| crystal | space group | method | remark | highest-frequency Γ mode without LO–TO splitting [cm^-1] |
|---|---|---|---|---|
| tetragonal Fr2H3K | I4/mmm | LDA+SOC | without LO-TO splitting | 688 |